| crystal | symmetry | theory | ΔE_f [eV per atom] |
|---|---|---|---|
| La2Ni4GeSb3 | No. 115 | r2SCAN meta-GGA | -0.75 |